crystal; symmetry; theory; bulk modulus B [GPa]
CuNi6Ta; P-6m2; PET-OMat-S (machine-learned potential); 200
ZnRbAs; P6_3/mmc; GAM; 25
InGa4P5; I-4m2; PBEsol; 81
Zn4Cd3S7; R3m; PBEsol; 69
TiCa2GeO6; Fm-3m; PBEsol; 193
SnRhSr; P4/nmm; MACE-MPA-0 (machine-learned potential); 39
Ag2AlBSe4; I-4; r2SCAN; 69
Mo2NbTa3; P4/mmm; HSE06; 222